Within DFT-HSE06, a Ni_i center in 4H-silicon carbide (4H polytype, charge +2, spin 1, about C3v symmetry, nucleus: Si with 4 C at 1.85 to 1.94 Å and 1 Ni at 2.56 Å, 2.56 Å from the atom with the most spin, mean of 3 alike) is found to have a local spin population from Voronoi analysis of 0.004 electrons, a local s-channel spin population (PAW-sphere projection) of 0.001 electrons, an atomic p spin population ρ_p (PAW sphere) of 0.003 electrons and a N_d↑ − N_d↓ in the atom's PAW sphere of 0.001 electrons.
Within PBE0-D3(BJ)//ωB97X-D3(BJ), the gas-phase EI fragmentation pathway LaO(OH) + e⁻ → [LaO]⁺ + OH + 2e⁻ (remark: not checked against measurements) is found to have a 0 K thermochemical threshold energy of 9.89 eV.
Within r²SCAN+rVV10, the etch reaction InF3(s) + 2 HI(g) → InFI2(g) + 2 HF(g) of bulk InF3 crystal (space group R-3c) is found to have an energy of the overall reaction per atom removed of 1.66 eV.
Within r²SCAN-D4/SMD//B3LYP-D4, the aqueous oxidation of the Si-Si bond of Si(OH)3-SiH3 (a cluster model of silicon) by HO2⁻ (3 further explicit waters, etchant at 1 mol/L, multistep oxidation) (remark: this method missed its lab check; the change with temperature is unreliable) is found to have a lg(k/s⁻¹) per bond from Eyring theory at 80 °C and c(etchant) = 1 mol/L of 8.7.
gaseous MgCl(OiPr) (name: chloro(isopropoxo)magnesium) was studied in ωB97M-V//ωB97X-D3(BJ), where its ΔE for cation relaxation from the neutral equilibrium structure equals -0.45 eV and its energy change of the anion on relaxation from the neutral geometry equals -0.46 eV.
Within BEEF-vdW on rev-vdW-DF2 geometries, an ordered monolayer of the carboxylic acid C12H24O2 (R-COOH → RCOO* + ½ H2, R = undecyl) on adsorbate-free Mo(110) surface (remark: this kind of calculation missed its lab check; at one density or more, a carboxylate has bent over, and binds through its carbon too) is found to have a packing density with the lowest energy per molecule among 3.58, 4.09 and 4.77 of 3.58 molecules/nm².
Zr(NEtMe)4 adsorbed on bare α-quartz SiO2(0001), closed by siloxane bridges (undissociated, 0.70 molecules/nm²) was studied in HSE06-D3//r²SCAN+rVV10 (remark: not checked against measurements), where its binding energy to the surface (negative if bound) equals -0.99 eV.
Within HSE06 + Boltzmann transport with a constant mean free path, IrTaSi (space group No. 62) (at the r2SCAN equilibrium geometry, lattice constants ordered b < a < c) (remark: the same calculation in r2SCAN missed its lab check) is found to have a 1/(e·abs(mean R_H)) at 295 K of 1.69 ×10²² cm⁻³ and a Hall-effect mobility at 295 K per nm of carrier mean free path of 0.739 cm² V⁻¹ s⁻¹.
Within DD-RSH-CAM, a B_P center in indium phosphide (remark: a further charge may be stable) is found to have a most positive stable charge of 0.00 e and a q_min (lowest stable charge state) of -2 e.
A Si atom (bonded to 3 Cl and Si; one of 2 alike) of intact adsorbed Si2Cl6 on bare Ru(0001) slab (coverage = 0.99/nm2) was studied in RPBE ΔSCF on r²SCAN+rVV10 geometries (remark: its lab check passed, but had no case like this; at best metastable, as a reacted form is lower), where its Si 2p3/2 binding energy (referenced to the Fermi level, calibrated to one measured line) equals 102.67 eV.
Within ωB97X-D3(BJ), gaseous PdI⁻ (singlet, anion of: palladium monoiodide) is found to have a Pd–I distance of 2.544 Å.
A C atom (bonded to 3 H and C; one of 2 alike) of intact adsorbed AlMe2(OiPr) on AlN(0001), with NH2 on three in four of the top Al atoms and NH3 on the rest (coverage 1.00 per nm²) was studied in HSE06 ΔSCF on r²SCAN+rVV10 geometries (remark: its lab check passed, but had no case like this; the slab has an unscreened polarization field; the slab's own field lowers the top's lines by roughly 0.55 eV against the substrate's), where its C 1s binding energy (referenced to the vacuum level of the adsorbate-free surface, calibrated to one measured line) equals 288.83 eV.
the surface reaction Al(N(CH3)2)F(ads) → Al(N(CH3)2)(ads) + F(ads) on CoAl(110) with Al/Co termination was studied in optB88-vdW//rev-vdW-DF2 (remark: the same calculation in rev-vdW-DF2 missed its lab check), where its activation energy (E_a) relative to the adsorbed reactant state equals 1.00 eV.
w-AlN:Lu with Lu at 16.7% of cation sites (σ = 0, monodomain, single SQS configuration, Al40Lu8N48) was studied in DFT-PBEsol (remark: not checked against measurements), where its piezoelectric constant e33 equals 1.93 C/m2, its piezoelectric constant e31 equals -0.72 C/m2, its piezoelectric constant e15 equals -0.33 C/m2 and its e31,f piezoelectric coefficient of a substrate-clamped film equals -1.59 C/m2.
MoO2Cl2 adsorbed on the clean m-HfO2(-111) surface (undissociated, 0.76 molecules/nm²) was studied in r²SCAN+rVV10, where its shortest Cl(adsorbate)-Hf(surface) bond length equals 2.58 Å, its shortest Mo(adsorbate)-O(surface) bond length equals 1.86 Å, its shortest O(adsorbate)-Hf(surface) bond length equals 2.13 Å, its largest Δr(Mo–Cl) upon adsorption equals 0.279 Å and its largest Δr(Mo–O) upon adsorption equals 0.094 Å.
Within PBEsol ΔSCF on r²SCAN+rVV10 geometries, a surface Ge atom (bonded to 4 Ge; 2.0 Å below the surface's top heavy atom; one of 9 alike) of bare Ge(111), with adatoms and rest atoms (2×2) (remark: the real surface's full reconstruction is left out; a 3p hole stands in for the 3d one) is found to have a Ge 3d5/2 BE (vs. E_vac, one-point calibration to experiment) of 33.69 eV and a XPS chemical shift of Ge 3d5/2 from the substrate component of -0.17 eV.
Within HSE06-D3(BJ) on r²SCAN+rVV10 geometries, 2L-WS2 on 1L-MoS2 (AbA BaB AbA stacking) (bottom-up stacking notation, uppercase anions, strained into a commensurate 1×1 cell) (remark: not checked against measurements) is found to have an electrostatic potential offset between vacuum plateaus (top minus bottom) of 23.9 mV and a 2D electric polarization along the upward surface normal of 0.212 pC/m.
The reaction BCl3 → BCl2* + Cl* (opening one of the surface's Si-Si bonds) on Si(100)-(2×1), with one H on each dimer atom (1.18 nm² cell) was studied in r²SCAN+rVV10 (remark: this method missed its lab check on barriers), where its reaction barrier from the adsorbed state equals 1.90 eV and its ΔE‡ relative to the separated reactants equals 1.64 eV.
Within optB88-vdW//rev-vdW-DF2, CH4 adsorbed on Hf/N-terminated HfN(100) (remark: the same calculation in rev-vdW-DF2 missed its lab check on binding energies; the program warned about an electronic state) is found to have a Gibbs free energy change on adsorption (harmonic) at 200 °C and 10 Pa of 0.67 eV, a Gibbs free energy change on adsorption (harmonic) at 300 °C and 10 Pa of 0.85 eV and a Gibbs free energy change on adsorption (harmonic) at 400 °C and 10 Pa of 1.03 eV.
an O vacancy near the interface of amorphous Al2O3 on bixbyite In2O3(001) (2.4 Å into the bixbyite In2O3 from interface 1, total charge 0, reaction: the O vacancy + H2 → 2 H on its cations) was studied in RPBE (remark: one path at one site in one model; not checked against measurements), where its forward activation energy equals 0.49 eV.
the splitting of Al(CH3O)(CH3)* into Al(CH3)* and CH3O* on the Al3Ta(110) surface with aluminum as the outermost layer was studied in optB88-vdW//rev-vdW-DF2 (remark: the same calculation in rev-vdW-DF2 missed its lab check), where its activation energy (E_a) relative to the adsorbed reactant state equals 0.77 eV.
the surface reaction SiHI_ads → SiI_ads + H_ads on C54-type TiSi2(131) terminated by both Si and Ti atoms (axis convention a < b < c) was studied in harmonic transition-state theory on r²SCAN+rVV10//rev-vdW-DF2 (remark: the same calculation in rev-vdW-DF2 missed its lab check on barriers), where its log₁₀ of the forward rate constant k_f (s⁻¹) at 200 °C equals 6.1, its log₁₀ of the forward rate constant k_f (s⁻¹) at 300 °C equals 7.4 and its log₁₀ of the forward rate constant k_f (s⁻¹) at 400 °C equals 8.3.
Within RPBE on rescaled r²SCAN geometries, a free-standing (111) slab, 3.01 nm thick, of ruthenium aluminide (space group No. 221) (35 atomic layers, symmetric Al termination) is found to have a density of states at the Fermi level of 0.905 states/(eV atom).
dissociative ionization of gaseous BF(NH3) into B(NH3) + F⁺ + 2 e⁻ by electron impact was studied in CCSD(T)//ωB97X-D3(BJ) (remark: not checked against measurements), where its 0 K thermochemical threshold energy equals 24.62 eV.
An O atom (neighbours Ga at 1.82 Å (which has 4 O), In at 2.18 Å (6 O), In at 2.21 Å (6 O); 2.76 Å from the defect) at an O vacancy (charge 0; the missing O was bonded to 2 In and 1 Zn; nearest metals In at 1.4 Å, In at 2.1 Å, Zn at 2.2 Å, In at 3.2 Å and Zn at 3.3 Å) in amorphous InGaZnO_x (In/Ga/Zn molar ratio 5/1/3) (broadening width 1 eV, energies corrected to reproduce the experimental peak in ZnO) was studied in LAK with a full core hole on r²SCAN geometries (remark: not checked against measurements; a learned potential made the glass), where its O K-edge absorption cross section at the 1st of 2 peaks equals 1.42 Mb and its O K-edge XANES peak height (absolute cross section, 2nd of 2 peaks) equals 0.62 Mb.
Within r²SCAN+rVV10, the band of the rock of NH2 bonded to Si (the 2nd highest in wavenumber of 3 such; one mode per cell) at the reacting site after the step N-H* + Hf(NEtMe)4 → N-Hf(NEtMe)3* + HNEtMe on β-Si3N4(0001) with 6.0 NH2/nm² and 6.0 NH/nm² (cell covering 1.5 square nanometres) (remark: not checked against measurements; the product may have lower forms; less sure, as it couples to atoms that were held) is found to have a per-cell infrared absorption intensity for light polarized normal to the surface of 0.8 km/mol.
Within vdW-DF2, HF on Co(0001) with every fcc hollow filled by H (undissociated, 1.19 molecules/nm²) (remark: not checked against measurements) is found to have a binding energy to the surface (negative if bound) of -0.13 eV.
SiCl2N(CH3)2 adsorbate on TaSi2(10-12), Si-terminated was studied in rev-vdW-DF2 (remark: this method missed its lab check), where its formation energy w.r.t. CH4(g), NH3(g), SiH4(g), HCl(g) and H2(g) equals -1.90 eV.
Within DFT-r2SCAN, an O atom (bonded to 2 In and 2 Ga; 2.45 Å from the defect) at an O vacancy holding one H (charge +1; as H on metal; the missing O was bonded to 1 In and 2 Ga; nearest metals Ga at 1.8 Å, In at 1.9 Å, Ga at 2.2 Å, Ga at 3.6 Å and Ga at 3.7 Å) in amorphous InGaZnO_x (In/Ga/Zn molar ratio 1/2/1) (remark: not checked against measurements; a learned potential made the glass; includes a lasting rearrangement of the glass; without the cell's charged background, about 0.2 eV higher per unit of positive charge; with the core hole its sign may differ) is found to have a ΔE_B(O 1s, initial state) with respect to the pristine-film O average of -0.07 eV and an initial-state O 1s core-level binding energy shift relative to the same atom in the defect-free structure of 0.06 eV.
dissociative ionization of gaseous SCl3 into SCl2 + Cl⁺ + 2 e⁻ by electron impact was studied in B2GP-PLYP-D3(BJ)//ωB97X-D3(BJ) (remark: not checked against measurements), where its 0 K thermochemical threshold energy equals 13.59 eV.
Al solute atom at an W lattice site, coherent TB on (112), in tungsten (space group No. 229) was studied in DFT-r2SCAN, where its Bader charge of Al at the site nearest the fault plane equals 1.61 e, its nearest-neighbor distance of Al on the site nearest the fault plane equals 2.768 Å, its net atomic charge of Al from Bader analysis, far from the fault equals 1.58 e, its shortest interatomic distance to Al at a site far from the fault equals 2.769 Å and its ΔV_rel at a site remote from the fault plane equals -1.4 Å³.
Within HSE06 ΔSCF on r²SCAN+rVV10 geometries, a surface F atom (bonded to 2 Al; level with the surface's top heavy atom; one of 21 alike) of α-Al2O3(0001) after fluorination, with 15.3 F atoms/nm² in bridge sites (remark: its lab check passed, but had no case like this) is found to have a F 1s BE (vs. E_vac, one-point calibration to experiment) of 692.93 eV.